Computed values

With r2SCAN fit to orders, we obtain for Hf3NbMn8 in P3m1 (transition: Néel) a θ<sub>CW</sub> (fit to energies of magnetic configurations) of -823 K.